DFT results

## IrIn3F [Cmmm]
r2SCAN+rVV10 results
elastic modulus c44: 8.1 GPa
elastic modulus c55: 4.7 GPa
elastic modulus c66: 7.0 GPa

## rock-salt lanthanum monoselenide [Fm-3m, No. 225]
r2SCAN+rVV10 results
small-sphere absorption in water over the 400–700 nm range: 36 μm²/μm³
small-sphere absorption in water over the 700–1350 nm range: 19 μm²/μm³

## Y3RhPt2Zn2In [Amm2, No. 38]
r2SCAN results
ε_1 at 633 nm: -3.7
imaginary part of the dielectric function at 633 nm: 12

## Y3Ga5TiO14 [P321]
r2SCAN shifted to the HSE06 gap results
long-wavelength refractive index: 1.91
electronic dielectric constant: 3.65
refractive index at 589 nm: 1.94
zero-frequency electronic birefringence Δn(0): 0.065
589 nm birefringence: 0.072
Abbe number: 40